Computed values

SrNi (space group P63/mmc), on the lattice of BaNi; SevenNet-0 (machine-learned potential) (remark: without LO-TO splitting); top optical phonon 112 cm⁻¹
FeBi2 (space group Pnnm); PBEsol+SOC; net moment 0.58 μB per atom
SnB$_2$TiO$_6$ (space group R$\bar{3}$, #148); r2SCAN; calculated smallest direct gap 2.269 eV
Y2Sc2CSn2 (space group I4/mmm); SCAN; calculated band gap 0.00 eV
Sr$_2$Pt$_2$Al (space group Immm, #71); PET-OMat-S (machine-learned potential); volume 24.3 Å³ per atom
NiNb (space group P2$_1$/m, #11); AM05; energy of formation -0.18 eV per atom [experiment: NiNb (phase not stated): formation enthalpy = -45.2 kJ/mol, or -0.234 eV/atom]
PtPN (space group P2$_1$3, #198); r2SCAN; calculated band gap 1.52 eV
MgIn$_2$HfO$_6$ (space group R3, #146), -4.5% strain along [11$\bar{2}$0], no Poisson relaxation; HSE06 (remark: without LO-TO splitting); top optical phonon 716 cm⁻¹